Calculations on a neutral $\mathrm{H_{i}}$ center in TaSi$_{2}$C$_{3}$ in I$\bar{4}$m2, tetragonal (30 atoms per supercell) with MS-PBEl yield a density of states within about 0.4 eV of the Fermi level of 0.285 states/eV per atom.

Calculations on Sn3SiO8 in P2/m with PBEsol yield a calculated band gap of 1.39 eV.

With r2SCAN, we obtain for Mg$_{7}$InCu$_{2}$Ga$_{2}$ in P1, triclinic (middle impurity pair) (remark: doubtful) an interaction energy of the pair (negative for attraction) of -0.002 eV.

Calculations on a (0001) surface slab of Zr$_{3}$In (roughly 10 Å in thickness, outermost In sites occupied by Pb) with HSE06 yield a density of states within about 0.2 eV of the Fermi level of 0.998 states/eV per atom.

With r2SCAN+SOC, we obtain for the (110) facet of Ir$_{3}$PtAl$_{4}$ in P4/mmm, tetragonal (d$_{slab}$ = 10.3 Å) a density of states within about 0.2 eV of the Fermi level of 0.400 states/eV per atom.

Calculations on the (10-10) surface of HfIrIn in P-62m (22.1 Å film) with HSEsol yield a calculated band gap of 0.00 eV.

Calculations on ScAgGe in P$\bar{6}$m2, hexagonal with HSE06 yield a density of states within about 0.2 eV of the Fermi level of 0.154 states/eV per atom.

With LDA, we obtain for Rb3ScF6 in Fm-3m a formation energy of -3.46 eV per atom.

Calculations on the (110) facet of V$_{5}$Cr$_{3}$ in P4/mmm, tetragonal (d$_{slab}$ = 4.1 Å) with HSE06 (remark: doubtful) yield a density of states within about 0.2 eV of the Fermi level of 0.946 states/eV per atom.

With r2SCAN, we obtain for a $\mathrm{Ba_{Cs}}$ center in ordered Cs$_{0.5}$Rb$_{0.5}$Au in Fm$\bar{3}$m, cubic (1 in every 8 substituted) a lattice constant a of 8.352 Å, a mean distance from the doped site to its 8 nearest neighbours of 3.322 Å and a change in volume per atom of -1.319 %.

Calculations on a $\mathrm{Mo_{W}}$ center in WCo$_{2}$Al in P4/mmm, tetragonal (1 in every 8 substituted) with mBEEF yield a density of states within about 0.4 eV of the Fermi level of 0.449 states/eV per atom.

Calculations on the (010) facet of ordered Ge$_{0.5}$Si$_{0.5}$O$_{2}$ in Cmmm, orthorhombic (d$_{slab}$ = 15.3 Å) with r2SCAN yield a surface energy of 1.28 J/m².

With LDA, we obtain for a two-dimensional structure of MoReS$_{3}$Te in Pm, monoclinic (2-layer stack) (remark: doubtful: the cells may differ in a second way, such as a distortion that only some of them made, so their differences needn't come from the stated change) a density of states within about 0.2 eV of the Fermi level of 0.611 states/eV per atom.

With PET-OMat-S (machine-learned potential), we obtain for a neutral $\mathrm{V_{Ba}}$ center (next to 4 Se and 2 Te) in ordered BaSe$_{0.5}$Te$_{0.5}$ in P4/mmm, tetragonal (32-atom host supercell, chemical potentials taken from the elemental phases) a formation energy of 5.82 eV.

With r2SCAN, we obtain for the (010) facet of VInF$_{3}$ in C2/m, monoclinic (d$_{slab}$ = 8.0 Å) (remark: doubtful) a work function of 3.87 eV.

Calculations on MgIrO4 in P21/c with r2SCAN yield a lattice constant a of 5.567 Å, a lattice constant b of 4.648 Å and a lattice constant c of 5.408 Å.

Calculations on A15 Cr3Rh in Pm-3n with PBEsol yield a density of states within about 0.4 eV of the Fermi level of 1.412 states/eV per atom.

Calculations on Zr₂SSeTe₂ in Pm with optB86b-vdW yield a density of states within about 0.2 eV of the Fermi level of 0.203 states/eV per atom.

With LDA, we obtain for the (10-10) surface of La3ZnAl3Si2 in P-62m (12.5 Å film) a calculated band gap of 0.00 eV.

With LC-ωPBE, we obtain for Au substituting for Si in akimotoite (MgSiO3) in R-3 (1 in 8) a calculated gap between filled and empty levels of 7.755 eV, a net spin moment of the cell of 1 μB and a largest spin moment on one atom of 0.441 μB.

Calculations on a $\mathrm{Ni_{Ta}}$ center (6-fold site) in tantalum(III) nitride in P$\bar{6}$2m, hexagonal (1 in every 18 substituted) with PBEsol yield a substitution energy of 4.17 eV.

Calculations on a neutral Ta-on-Hf antisite in HfTaB4 in P6/mmm (54-atom cell) with r2SCAN+SOC yield a density of states within about 0.4 eV of the Fermi level of 0.237 states/eV per atom.

With r2SCAN, we obtain for a $\mathrm{Y_{Sr}}$ center in Sr$_{2}$Cu$_{3}$InSn$_{4}$ in C222, orthorhombic (1 in every 6 substituted) a lattice constant a of 6.310 Å, a lattice constant b of 6.321 Å, a lattice constant c of 11.62 Å, a mean distance from the doped site to its 16 nearest neighbours of 3.509 Å and a change in volume per atom of -1.431 %.

With optB88-vdW, we obtain for vanadium replacing Sn in BaAu$_{2}$SnS$_{4}$ in C222$_{1}$, orthorhombic (1 in every 4 substituted) (remark: doubtful) a calculated widest gap near the Fermi level of 0.223 eV.

With r2SCAN+SOC, we obtain for NaCd$_{2}$InS$_{4}$ in I$\bar{4}$2m, tetragonal a mean electron effective mass of 0.21 electron masses.

Calculations on a $\mathrm{Sn_{In}}$ center (site 2 of 3) in BiIn$_{3}$Se$_{6}$ in P2$_{1}$/m, monoclinic (1 in every 12 substituted) with PBEsol (remark: doubtful) yield a net spin moment of the cell of 0.272 μB and a largest spin moment on one atom of 0.046 μB.

With LDA, we obtain for Sb$_{3}$Se$_{4}$ in R$\bar{3}$m, rhombohedral a lowest optical phonon at the zone centre (negative if imaginary) of 47.64 cm⁻¹.

With r2SCAN+rVV10+SOC, we obtain for the (10-11) surface of HfV6Sn6 in P6/mmm (4.1 Å film) a density of states within about 0.2 eV of the Fermi level of 0.858 states/eV per atom.

Calculations on Ir$_{2}$ZnGa in Cmmm, orthorhombic with SevenNet-0 (machine-learned potential) yield a bulk modulus of 224 GPa.

Calculations on ScAg$_{3}$AsPO$_{8}$ in Cm, monoclinic with r2SCAN yield a formation energy of -1.79 eV per atom.

Calculations on the (100) surface of K2CuNbSe4 in Fddd (7.1 Å film) with HISS yield a calculated smallest direct gap of 0.323 eV.

Calculations on K$_{3}$RbCdP$_{2}$ in R3m, rhombohedral with PBEsol yield a bulk modulus of 17 GPa.